## BaAl2Ge2(101) surface (space group I4/mmm, No. 139), 12.1-Å-thick slab
PBEsol results
surface energy γ: 0.8 J/m²

## KPtO6I(11-20) surface (space group P312, No. 149), 5.2-Å-thick slab
PBEsol results
surface energy γ: 0.8 J/m²

## Mg2NiGa3(010) surface (space group Cmcm, No. 63), 8.5-Å-thick slab
HSE12 results
remark: doubtful: it includes the strain energy of another functional's geometry
surface energy γ: 1.1 J/m²

## RuIr4(110) surface (space group I4/m, No. 87), 8.5-Å-thick slab
r2SCAN results
surface energy γ: 3.4 J/m²

## Sr2Ga2Ge(001) surface (space group C2/m, No. 12), 10.5-Å-thick slab
r2SCAN results
surface energy γ: 0.7 J/m²

## RbKMnF6(110) surface (space group F-43m, No. 216), 5.9-Å-thick slab
HSE06 results
surface energy γ: 0.1 J/m²

## HgZn2Te3 (space group Cc), (010) surface, 6.6 Å film
PBEsol results
surface energy γ: 0.3 J/m²

## Cd2HgS3(010) surface (space group Cmc21, No. 36), 7.2-Å-thick slab
TM results
remark: doubtful: it includes the strain energy of another functional's geometry
surface energy γ: 0.3 J/m²

## Ti5Ru4Cu(101) surface (space group P4/m, No. 83), 11.1-Å-thick slab
r²SCAN+SOC results
remark: doubtful: it includes the strain energy of another functional's geometry
surface energy γ: 2.7 J/m²

## Mg4In3(0001) surface (space group P63/m, No. 176), 7.9-Å-thick slab
HSE06 results
remark: doubtful: it includes the strain energy of another functional's geometry
surface energy γ: 0.4 J/m²

## CsYHgSe3(110) surface (space group Cmcm, No. 63), 8.1-Å-thick slab
r2SCAN results
surface energy γ: 0.3 J/m²

## KCdAs(100) surface (space group P4/nmm, No. 129), 11.3-Å-thick slab
PBEsol results
surface energy γ: 0.5 J/m²

## ZnSnBi2(110) surface (space group I-42d, No. 122), 6.9-Å-thick slab
SG4 results
remark: doubtful: it includes the strain energy of another functional's geometry
surface energy γ: 0.4 J/m²

## In4GaNAs4 (space group I-4), (100) surface, 13.6 Å film
LDA results
remark: doubtful: it includes the strain energy of another functional's geometry
surface energy γ: 1.0 J/m²

## Sc4AsTe3(100) surface (space group I4/mmm, No. 139), 8.5-Å-thick slab
LDA results
remark: doubtful: it includes the strain energy of another functional's geometry
surface energy γ: 0.6 J/m²

## SrCo2Ga5(100) surface (space group Immm, No. 71), 7.9-Å-thick slab
PBEsol results
surface energy γ: 1.3 J/m²